Computed values

wurtzite AlN (P63mc), Sc on Al's site next to interstitial N, charge +1, spin 1, about Cs symmetry, nucleus: Al with 4 N at 1.86 to 1.90 Å, 4.34 Å from the atom with the most spin, mean of 2 alike by DFT-HSE06 (remark: the isotropic part lacks core polarization) => isotropic ²⁷Al hyperfine coupling a 3.22 MHz, axial ²⁷Al hyperfine coupling b (A∥ = a + 2b) 0.53 MHz